Simulation summary

compound	system	theory	remark	thermodynamic threshold (T = 0 K) [eV]
the gas-phase dissociative electron attachment e⁻ + TiH3 → TiH2⁻ + H	-	ωB97M-V//ωB97X-D3(BJ)	not checked against measurements; a ground state's spin is unsure	1.98
the gas-phase dissociative electron attachment e⁻ + TiClBr3 → TiBr3 + Cl⁻	-	r2SCAN-D4//ωB97X-D3(BJ)	not checked against measurements	0.59
the gas-phase ion-pair formation e⁻ + TiF(NMe2) → TiF⁺ + NMe2⁻ + e⁻	-	PBE0-D3(BJ)//ωB97X-D3(BJ)	not checked against measurements	10.03
gas-phase dissociative ionization e⁻ + Hf(NMe2)2(OEt) → Hf(NMe2)(OEt) + NMe2⁺ + 2 e⁻	-	ωB97M-V//ωB97X-D3(BJ)	not checked against measurements; a ground state's spin is unsure; the ion is taken intact, though it has a lower isomer	12.45
gas-phase electron-impact dissociative ionization CCl$_{3}$I + e⁻ → I⁺ + CCl$_{3}$ + 2e⁻	-	CCSD(T)//ωB97X-D3(BJ)	-	11.89
gas-phase dissociative ionization e⁻ + GeMe(NH2)3 → GeMe(NH2)2⁺ + NH2 + 2 e⁻	-	CCSD(T)//ωB97X-D3(BJ)	not checked against measurements	9.70
gas-phase ion-pair formation e⁻ + Ge(OH)(acac) → Ge(acac)⁺ + OH⁻ + e⁻	acac: acetylacetonato	B2GP-PLYP-D3(BJ)//ωB97X-D3(BJ)	not checked against measurements	8.09
ion-pair production in the gas phase (e + AsCl$_{3}$ → AsCl$_{2}$⁺ + Cl⁻ + e)	-	B2GP-PLYP-D3(BJ)//ωB97X-D3(BJ)	not checked against measurements	8.20
the gas-phase ion-pair formation e⁻ + Ir(NMe2) → Ir⁻ + NMe2⁺ + e⁻	-	PBE0-D3(BJ)//ωB97X-D3(BJ)	not checked against measurements; a ground state's spin is unsure; the ion is taken intact, though it has a lower isomer	10.00
gas-phase ion-pair formation e⁻ + MoCp2(OMe)2 → MoCp(OMe)2⁺ + Cp⁻ + e⁻	-	ωB97M-V//ωB97X-D3(BJ)	not checked against measurements	6.20
gas-phase dissociative ionization e⁻ + EtNH2 → CH3CHNH2 + H⁺ + 2 e⁻	parent molecule: ethylamine	r2SCAN-D4//ωB97X-D3(BJ)	-	17.23
the gas-phase dissociative electron attachment e⁻ + MoO(NMe2) → MoO + NMe2⁻	-	CCSD(T)//ωB97X-D3(BJ)	not checked against measurements; some of this molecule's thresholds have a large triples correction	3.22